AlN(10-10), with one NH2 on each top Al and one H on each top N, band of the bend of NH bonded to three Al (the highest in wavenumber of 4 such; one mode per cell) at the reacting site before the step N-H* + N-Hf(NH2)3* → (N)2Hf(NH2)2* + NH3 (earlier: HfCl4 binds at N-H and loses Cl as HCl, then NH3 replaces the grafted group's Cl with NH2, releasing HCl (three times)), 0.9 nm² cell by GGA-PBEsol (remark: not checked against measurements; another conformer than in r2SCAN+rVV10) → infrared intensity (per cell, field normal to the surface) 0.1 km/mol